formula & space group & method & net magnetic moment [μB per atom] \\
\hline
Y5RuSi2 & No. 55 & r²SCAN & 0.0 \\